## aluminum-doped 4H-SiC with a doping concentration of 10^18.8 cm⁻³, grown at 2200 °C, an anion share of 0.9 and a hydrogen pressure of 10^−1 bar
r2SCAN results
remark: hydrogen from H2 or its compound with the anion, whichever gives it the lower chemical potential; in holes, at the solubility limit
base-10 logarithm of the doping limit per cm³: 20.64